DFT results

InY$_{3}$Al$_{2}$N$_{6}$ in P3m1 / SevenNet-0 (machine-learned potential) / Hill-averaged shear modulus G$_{H}$ 36.42 GPa / E$_{VRH}$ 99.37 GPa / C$_{11}$ 174.7 GPa / C$_{12}$ 96.56 GPa / C$_{13}$ 98.52 GPa / C$_{33}$ 161.4 GPa